Computed values

- rhombohedral cesium germanium iodide: r²SCAN+rVV10 lowest zone-center optical phonon frequency 32 cm-1, highest zone-centre vibrational frequency including the LO shift 169 cm-1, mean polar phonon frequency 58 cm-1
- CuNa$_{2}$P [Cmcm]: r²SCAN+rVV10 lowest zone-center optical phonon frequency 109 cm-1, highest zone-centre vibrational frequency including the LO shift 400 cm-1, mean polar phonon frequency 154 cm-1
- AuK$_{3}$Po$_{2}$ [R-3c]: r²SCAN+rVV10 lowest zone-center optical phonon frequency 36 cm-1, highest zone-centre vibrational frequency including the LO shift 170 cm-1
- PbSn2S3 [I4/mmm]: r²SCAN+rVV10 lowest zone-center optical phonon frequency -77 cm-1, ω$_{max}$(Γ) without LO-TO splitting 195 cm-1
- CsBe$_{2}$(BO$_{3}$)F$_{2}$ (CBBF) [R32]: r²SCAN+rVV10 lowest zone-center optical phonon frequency 72 cm-1, highest zone-centre vibrational frequency including the LO shift 1383 cm-1
- HgKScSe$_{3}$ [Cmcm]: r²SCAN+rVV10 lowest zone-center optical phonon frequency 30 cm-1, highest zone-centre vibrational frequency including the LO shift 265 cm-1
- K$_{2}$S$_{4}$Se [C2/m]: r²SCAN+rVV10 lowest zone-center optical phonon frequency 68 cm-1, highest zone-centre vibrational frequency including the LO shift 490 cm-1
- nepheline (AlNaO$_{4}$Si): r²SCAN+rVV10 lowest zone-center optical phonon frequency 67 cm-1, highest zone-centre vibrational frequency including the LO shift 1213 cm-1
- chalcopyrite AgGaS2 [I-42d]: r²SCAN+rVV10 lowest zone-center optical phonon frequency 30 cm-1, highest zone-centre vibrational frequency including the LO shift 395 cm-1
- Be$_{3}$F$_{10}$K$_{2}$Li$_{2}$ [Fdd2]: r²SCAN+rVV10 lowest zone-center optical phonon frequency 29 cm-1, highest zone-centre vibrational frequency including the LO shift 1014 cm-1
- CdGeS$_{4}$Sn [I-4]: r²SCAN+rVV10 lowest zone-center optical phonon frequency -88 cm-1, highest zone-centre vibrational frequency including the LO shift 414 cm-1
- H$_{5}$MoO$_{9}$TeTl$_{3}$ [P1]: r²SCAN+rVV10 lowest zone-center optical phonon frequency 34 cm-1, highest zone-centre vibrational frequency including the LO shift 3467 cm-1
- Bi$_{13}$O$_{20}$ [R3]: r²SCAN+rVV10 lowest zone-center optical phonon frequency 32 cm-1, highest zone-centre vibrational frequency including the LO shift 646 cm-1, mean polar phonon frequency 84 cm-1
- LiSSe$_{6}$SiY$_{3}$ [P2$_{1}$]: r²SCAN+rVV10 lowest zone-center optical phonon frequency 37 cm-1, highest zone-centre vibrational frequency including the LO shift 444 cm-1, mean polar phonon frequency 146 cm-1
- NaO$_{8}$Pa$_{3}$ [Cmmm]: r²SCAN+rVV10 lowest zone-center optical phonon frequency 88 cm-1, highest zone-centre vibrational frequency including the LO shift 674 cm-1
- K2TeSe2 [Cmc21]: r²SCAN+rVV10 lowest zone-center optical phonon frequency 57 cm-1, highest zone-centre vibrational frequency including the LO shift 217 cm-1